formula; space group; system; method; remark; result
RuTa6V; I4/mmm; Ag_Ru defect, sublattice concentration 1/4; HISS; -; mean density of states in a window of roughly ±0.4 eV centred on EF 0.713 states/eV per atom
AlIr2SrTa(100); I-4m2; 8.4 Å thin film; vdW-DF-cx; -; mean density of states in a window of roughly ±0.2 eV centred on EF 0.775 states/eV per atom
B2Fe5Hf; Immm; -; DFT-r2SCAN; -; "mean density of states in a window of roughly ±0.4 eV centred on EF 0.381 states/eV per atom; spin polarization near the Fermi level -3.42 %; maximum local spin moment 2.439 μ_B"
BiCa2Pd2; -; slab cut parallel to the (100) plane, ~8 Å thick, indexed on the ordered crystal's axes, outermost Ca replaced by Mg; DFT-HSE06; doubtful; mean density of states in a window of roughly ±0.2 eV centred on EF 0.276 states/eV per atom
AgS2SeTa; Cmcm; -; DFT-r2SCAN; -; theoretical band gap Eg 0.2 eV
CaPt3Sc2; P4/mmm; Sr_Ca defect, sublattice concentration 1/4; DFT-HSE06; -; mean density of states in a window of roughly ±0.4 eV centred on EF 0.437 states/eV per atom
ordered NbPtSe0.5S1.5Te2; -; 2D sheet; rSCAN; -; mean density of states in a window of roughly ±0.4 eV centred on EF 0.476 states/eV per atom
IrNi; I41/amd; (001) surface, 5.6 Å film; r²SCAN+rVV10; doubtful: it includes the strain energy of another functional's geometry; surface energy 3.5 J/m^2